DFT results

With r²SCAN, we obtain for a (11-20)-oriented surface of W2CSi (P-6m2) (7.4 Å film) a work function Φ of 4.47 eV.

With r²SCAN, we obtain for a (100)-oriented surface of CsCrCl3 (C2/m) (18.6 Å film) (remark: not the ground state) a valence band maximum below the vacuum level of 3.57 eV.

Calculations on α-SnO (under -0.75% of biaxial strain in the (001) plane) with PBE+D3(BJ) yield a density of states N(E) averaged over approximately EF ± 0.4 eV of 0.050 states/eV per atom.

In experiments on bulk SnSe (orthorhombic, Pnma), the smallest direct gap is 1.2 eV (300 K). Calculations on a (001)-oriented surface of NaCl-type SnSe (17.8 Å film) with HSE yield a calculated lowest direct bandgap of 0.444 eV.

With EAM (force field), we obtain for PdNiAg2 (Pmmm) (remark: without LO-TO splitting) a highest-frequency Γ mode without LO–TO splitting of 210 cm^-1.

With rev-vdW-DF2, we obtain for a Ge dopant on a Sb site in GaAlSbBi (R3m) (1 in 7) a calculated energy of the lowest unoccupied state relative to the highest occupied state of 0.000 eV.

Calculations on LaYScAlO6 (I-4) with MACE-MPA-0 (machine-learned potential) yield a mixing energy relative to LaYAl2O6 and LaYSc2O6 in the I-42m structure of -0.126 meV per atom.

With GGA-PBEsol, we obtain for the (0001) surface of Ni2In3 (P-3m1) (21.5 Å film) a work function Φ of 4.23 eV.

In the lab, InGaP2 (phase not stated) shows a band gap of 1.83 eV (p-type). Calculations on CuAu-ordered InGaP2 (P-4m2) with GW (G₀W₀@PBE) yield a calculated band gap of 1.33 eV.

Calculations on TiVP4O14 (P1) with r²SCAN yield an average volume per atom of 12.8 Å3/atom.

With GGA-PBEsol, we obtain for the (110) surface of GaAlN2 (P4/mmm) (14.5 Å film) a valence band maximum below the vacuum level of 4.40 eV.

Calculations on SiGe3O8 (C2) with GGA-PBEsol yield an a of 7.067 Å, a b-axis lattice constant of 7.058 Å and a c-axis lattice parameter of 7.091 Å.